According to MACE-MPA-0 (machine-learned potential), neutral antisite indium on the antimony sublattice (In_Sb) (next to 1 Al and 3 In) in Al3In3P4Sb2 in P1 (24-atom cell, from the pure elements) has a formation energy E_f of 1.20 eV.